We ran r2SCAN on O_i diffusion in Si2Ti [Fddd, #70] (shortest axis a, longest axis c, oxygen adjacent to 2 Si and 1 Ti at the highest-lying saddle point for diffusion parallel to the (010) plane) (remark: rough, from a coarse k-mesh) and found that its defect relaxation volume is 10.2 Å^3.
We ran RPBE on substitutional Cd (CdPt) in Pt (remark: the same calculation in PBEsol missed its lab check) and found that its defect relaxation volume is 3.4 Å^3, its dE_f/dε for biaxial strain in the (111) plane, tension positive is -36 meV/% and its dE_f/dε (uniaxial stress ∥ [100], tensile ε > 0) is -8 meV/%.
We ran DD-r2SCAN on a pair made of an O interstitial and an O interstitial (O_i–O_i) in m-HfO2 (lowest-energy structure taken separately for each charge) (remark: not checked against measurements) and found that its Ω_rel for q = +2 with E_F at the valence-band maximum is 8.1 Å^3, its ΔV_rel (q = +2, E_F = E_C) is 10.6 Å^3, its dE_f/dε_∥ ((001) biaxial strain, tension positive, charge state +2, E_F = E_VBM) is -81 meV/% and its rate of change of formation energy with axial tensile strain, stress applied along [100] only, charge +2, electron chemical potential at the valence band maximum is -3 meV/%.
When substitutional Y on the Zr site (YZr) in zircon (O4SiZr) (lowest-energy structure taken separately for each charge) is calculated with DD-r2SCAN (remark: not checked against measurements), the Ω_rel for q = -1 with E_F at the valence-band maximum is 8.4 Å^3, the ΔV_rel (q = -1, E_F = E_C) is 4.1 Å^3, the dE_f/dε_∥ ((001) biaxial strain, tension positive, charge state -1, E_F = E_VBM) is -160 meV/% and the rate of change of formation energy with axial tensile strain, stress applied along [100] only, charge -1, electron chemical potential at the valence band maximum is -76 meV/%.
We ran HSE06 on a pair made of substitutional F on the O site and substitutional Mg on the Ti site (FO–MgTi) in anatase (O2Ti) (lowest-energy structure taken separately for each charge) (remark: not checked against measurements) and found that its Ω_rel for q = -1 with E_F at the valence-band maximum is 4.1 Å^3, its ΔV_rel (q = -1, E_F = E_C) is 4.4 Å^3, its dE_f/dε_∥ ((001) biaxial strain, tension positive, charge state -1, E_F = E_VBM) is -139 meV/%, its dE_f/dε for uniaxial stress ∥ [100] (ε > 0 in tension, q = -1, E_F = E_VBM, min. over orientations) is -76 meV/% and its maximum strain derivative of the defect formation energy over orientations, uniaxial tension along [100], charge state -1, Fermi level at the VBM is -34 meV/%.
When a pair made of substitutional B on the Ga site and interstitial F (B_Ga–F_i) in GaN (lowest-energy structure taken separately for each charge) is calculated with DD-r2SCAN (remark: not checked against measurements), the defect relaxation volume for q = 0 is 0.8 Å^3, the dE_f/dε for biaxial strain in the (001) plane, tension positive, q = 0 is -113 meV/%, the strain derivative of the defect formation energy for uniaxial stress along [100] (tensile strain positive), charge state 0, minimum over defect orientations is -110 meV/% and the rate of change of the formation energy with uniaxial-stress tensile strain along [100], q = 0, highest value over orientations is 105 meV/%.
When substitutional Hf (HfSi) in Si (lowest-energy structure taken separately for each charge) is calculated with HSE06, the defect relaxation volume for q = 0 is 15.3 Å^3, the dE_f/dε for biaxial strain in the (001) plane, tension positive, q = 0 is -117 meV/% and the strain coefficient of the formation energy for uniaxial stress along [110], tension positive, charge state q = 0 is -55 meV/%.
We ran HSE06 on Sn on Ga's site in zinc-blende GaAs [F-43m] (in its lowest form at each charge) and found that its Ω_rel for q = +1 with E_F at the valence-band maximum is 12.0 Å^3, its ΔV_rel (q = +1, E_F = E_C) is 30.7 Å^3, its dE_f/dε_∥ ((001) biaxial strain, tension positive, charge state +1, E_F = E_VBM) is -62 meV/% and its rate of change of formation energy with axial tensile strain, stress applied along [110] only, charge +1, electron chemical potential at the valence band maximum is -30 meV/%.
We ran HSE06 on interstitial N (N_i) in GaInO4Zn [P2/m, #10] (ordered-cation model, ground-state structure for each q) (remark: not checked against measurements) and found that its Ω_rel for q = +2 with E_F at the valence-band maximum is 18.1 Å^3 and its ΔV_rel (q = +2, E_F = E_C) is 25.5 Å^3.
We ran DD-r2SCAN on Hf on Y's site in cubic Y2O3 [Ia-3] (in its lowest form at each charge) (remark: not checked against measurements) and found that its Ω_rel for q = -1 with E_F at the valence-band maximum is -0.9 Å^3, its ΔV_rel (q = -1, E_F = E_C) is -5.6 Å^3, its minimum dE_f/dε over defect orientations for biaxial tensile strain in the (001) plane, q = -1, E_F at the VBM is 1 meV/%, its max. slope of formation energy vs. (001) biaxial tensile strain across orientational variants of the defect, q = -1, E_F = VBM is 14 meV/%, its dE_f/dε for uniaxial stress ∥ [110] (ε > 0 in tension, q = -1, E_F = E_VBM, min. over orientations) is -33 meV/% and its maximum strain derivative of the defect formation energy over orientations, uniaxial tension along [110], charge state -1, Fermi level at the VBM is 44 meV/%.
When an Al-on-Cu antisite (AlCu) in AlCu3 [Pmmn, #59] (C_s site of multiplicity 4, mirror plane normal to a, lattice parameter a smaller than b) is calculated with r2SCAN, the defect relaxation volume (128-site supercell) is 3.8 Å^3.
When interstitial P (P_i) in Rh [Fm-3m, #225] (most stable position, P coordination: 6 Rh) is calculated with r2SCAN (remark: rough, from a coarse k-mesh), the defect relaxation volume is 18.9 Å^3.
When F bound to the N vacancy in NZr [Fm-3m, #225] (F coordinated by 6 Zr) is calculated with r2SCAN (remark: rough, from a coarse k-mesh), the defect relaxation volume is 3.7 Å^3.
We ran r2SCAN on As on Si's site next to a vacancy of Si in fluorite-type CoSi2 [Fm-3m] (in the lowest form on its migration path) (remark: a rival form or path lies close; not checked against measurements) and found that its defect relaxation volume is -1.8 Å^3.
When F on O's site next to a vacancy of O in bixbyite In2O3 [Ia-3] (in the lowest form on its migration path) is calculated with r2SCAN (remark: the pair may not be bound; a rival form or path lies close; an unsure charge correction; not checked against measurements), the Ω_rel for q = +3 with E_F at the valence-band maximum is 7.1 Å^3 and the ΔV_rel (q = +3, E_F = E_C) is 23.3 Å^3.
We ran PBEsol on substitutional Zn on the Ni site (ZnNi) in NiSi2 [Fm-3m, #225] (remark: not checked against measurements) and found that its defect relaxation volume is 10.7 Å^3, its dE_f/dε for biaxial strain in the (001) plane, tension positive is -61 meV/% and its dE_f/dε (uniaxial stress ∥ [100], tensile ε > 0) is -18 meV/%.